Within r²SCAN, Al3PdSc6 (P21/m) is found to have a spontaneous magnetization of 0.078 T and a degree of spin polarisation at the Fermi energy of 4 %.
SrCa7Mn5Ti3O22 (P1) was studied in r²SCAN+U, where its spontaneous magnetization equals 0.29 T.
BaCo2AsP (I4mm) was studied in r²SCAN, where its spontaneous magnetization equals 0.14 T and its degree of spin polarisation at the Fermi energy equals 42 %.
Pa2Se4Br (Ima2) was studied in r²SCAN+rVV10, where its spontaneous magnetization equals 0.059 T and its degree of spin polarisation at the Fermi energy equals 100 %.
Ga2Ca6NF (Fm-3m) was studied in r²SCAN, where its spontaneous magnetization equals 0.032 T and its degree of spin polarisation at the Fermi energy equals 12 %.
Within r²SCAN, Ta2Ag2O7 (Fd-3m) is found to have a spontaneous magnetization of 0.16 T and a degree of spin polarisation at the Fermi energy of -54 %.
Within r²SCAN, KAg2IrF8 (P2/m) is found to have a spontaneous magnetization of 0.13 T and a degree of spin polarisation at the Fermi energy of -100 %.
ZnMg2Ca3 (Cmcm) was studied in r²SCAN, where its spontaneous magnetization equals 0.032 T and its degree of spin polarisation at the Fermi energy equals 11 %.